Simulation summary

Task: estimate the the study of doping limits (r2SCAN, against HSE06's band edges) result for CuBS2 (P21).
Answer: p-type doping limit above the valence-band top -0.81 eV and n-type doping limit below the conduction-band bottom 1.97 eV

Task: estimate the the study of doping limits (r2SCAN+rVV10, against HSE06's band edges) result for CaCsSb (P4/nmm).
Answer: p-type doping limit above the valence-band top 0.00 eV, n-type doping limit below the conduction-band bottom -0.45 eV and higher doping limit 0.00 eV

Task: estimate the the study of doping limits (r2SCAN, against HSE06's band edges) result for chalcopyrite-type CuPN2.
Answer: p-type doping limit above the valence-band top -1.37 eV, n-type doping limit below the conduction-band bottom 2.32 eV and higher doping limit 2.32 eV

Task: estimate the the study of doping limits (r2SCAN+rVV10, against HSE06's band edges) result for ordered GaTe0.375S0.625 (R3m).
Answer: p-type doping limit above the valence-band top -0.57 eV and n-type doping limit below the conduction-band bottom -0.16 eV

Task: estimate the the study of doping limits (r2SCAN+rVV10, against HSE06's band edges) result for La4PoTe5 (Pmc21).
Answer: p-type doping limit above the valence-band top -0.13 eV and n-type doping limit below the conduction-band bottom -1.38 eV

Q: What does the study of doping limits (r2SCAN, against HSE06's band edges) give for Al4MgSiAs6 (P-421m)?
A: The p-type doping limit above the valence-band top is 0.79 eV, the n-type doping limit below the conduction-band bottom is 0.60 eV and the lower doping limit is 0.60 eV.

Q: What does the study of doping limits (r2SCAN+rVV10, against HSE06's band edges) give for Ba2HfO4 (I4/mmm)?
A: The p-type doping limit above the valence-band top is 0.62 eV and the n-type doping limit below the conduction-band bottom is -0.39 eV.

Task: estimate the the study of doping limits (r2SCAN, against HSE06's band edges) result for In7ScO12 (C2/c).
Answer: p-type doping limit above the valence-band top 0.87 eV and n-type doping limit below the conduction-band bottom -1.62 eV